First-principles data

compound; symmetry; method; computed VBM–CBM gap [eV]
GaMg8; #139; DFT-HSE06; 0.00
Zr4Au4Al3Ga; P-43m; DFT (LDA); 0.48